First-principles data

With PET-MAD-S 1.6 (machine-learned potential), we obtain for hexagonal Mg4Pd2SnGe in P-6m2 a lowest optical phonon at the zone centre (negative if imaginary) of 64.88 cm⁻¹.